Computed values

According to PBEsol, PtPd2NiSi4 (Pm) has a shortest distance from Pd to its first shell of neighbours of 2.404 Å and a longest distance from Pd to its first shell of neighbours of 2.845 Å.
At the PBE level, NiPdSi2 (P21/m) shows a shortest distance from Pd to its first shell of neighbours of 2.450 Å and a longest distance from Pd to its first shell of neighbours of 2.875 Å.
At the PBE level, CoPdSi2 (P21) shows a shortest distance from Pd to its first shell of neighbours of 2.448 Å and a longest distance from Pd to its first shell of neighbours of 2.884 Å.
At the PBEsol level, Ba2Pd5Pt5 (Cmmm) (-2.25% isotropic strain within the (001) plane) (remark: doubtful) shows a shortest distance from Pd to its first shell of neighbours of 2.664 Å and a longest distance from Pd to its first shell of neighbours of 2.713 Å.
At the PBEsol level, PdSi4Ti2Zr (Pm) shows a shortest distance from Pd to its first shell of neighbours of 2.450 Å and a longest distance from Pd to its first shell of neighbours of 2.784 Å.
According to PBE, Ge4NiPd2Pt (Pm) has a shortest distance from Pd to its first shell of neighbours of 2.441 Å and a longest distance from Pd to its first shell of neighbours of 2.995 Å.
According to PBEsol, Co10NiPd5 (Pm) has a shortest distance from Pd to its first shell of neighbours of 2.525 Å and a longest distance from Pd to its first shell of neighbours of 2.711 Å.
According to PBE, Pd2GeSi (P21/m) has a shortest distance from Pd to its first shell of neighbours of 2.447 Å and a longest distance from Pd to its first shell of neighbours of 3.120 Å.